Simulation summary

Formula; Symmetry; System; Theory; Remark; Result
layer of adsorbed C2H5C5H4 on an Ir(111) slab; -; supercell area of 1.61 nm²; rev-vdW-DF2; a forced packing, past saturation; "Φ at 4.3 adsorbates per nm² 3.72 eV; mean Bader charge per adsorbate at 4.3 per nm² -0.20 e"
an adlayer of CO on Pt(111); -; 1.29 nm² cell; rev-vdW-DF2; -; "Φ at 0.8 adsorbates per nm² 6.15 eV; mean Bader charge per adsorbate at 0.8 per nm² -0.20 e; Φ at 2.3 adsorbates per nm² 6.17 eV; mean Bader charge per adsorbate at 2.3 per nm² -0.08 e; Φ at 4.7 adsorbates per nm² 6.16 eV; mean Bader charge per adsorbate at 4.7 per nm² -0.06 e"
coherent epitaxial Al layer on clean TiC(100); -; 2-monolayer film; r2SCAN+rVV10; -; "work function 4.47 eV; shortest distance between the first layer and substrate C atoms 1.99 Å; Bader charge per atom in the first layer 0.59 e; magnitude of the topmost atomic layer's Hirshfeld magnetic moment per atom (spin only) 0.00 μ_B"
(112) facet of tetragonal WSi2, Si-terminated, with adsorbed CO; -; supercell area of 1.24 nm²; rev-vdW-DF2; "at best metastable in rev-vdW-DF2; a forced packing, past saturation"; "Φ at 12.9 adsorbates per nm² 5.98 eV; mean Bader charge per adsorbate at 12.9 per nm² -0.70 e"
rearranged form of bare C54-TiSi2(001), after adsorbing 7.7 Cl per nm²; -; 1.57 nm² supercell; r2SCAN+rVV10; a rebuilt layer, which a real surface needn't reach; "work function 5.55 eV; ΔΦ relative to the unmodified surface 1.05 eV"
Au grown pseudomorphically on TiN(111), with O filling all sites of the next N layer; -; 3-monolayer film; r2SCAN+rVV10; an idealized termination; "work function 5.23 eV; shortest distance between the first layer and substrate O atoms 2.43 Å; Bader charge per atom in the first layer 0.09 e; magnitude of the topmost atomic layer's Hirshfeld magnetic moment per atom (spin only) 0.00 μ_B; surface d-band center vs. EF, top layer -3.52 eV"
adlayer of CN on the Si termination of Mo5Si3(110); -; supercell area of 1.01 nm²; rev-vdW-DF2; the surface itself rearranges; "Φ at 9.9 adsorbates per nm² 8.02 eV; mean Bader charge per adsorbate at 9.9 per nm² -0.92 e; Φ at 10.9 adsorbates per nm² 7.76 eV; mean Bader charge per adsorbate at 10.9 per nm² -1.23 e"
TaP; I41md; free-standing 0.66 nm thick (100) film, 4 atomic layers; PBEsol on rescaled r2SCAN geometries; this method missed its lab check on elements' work functions; work function 4.86 eV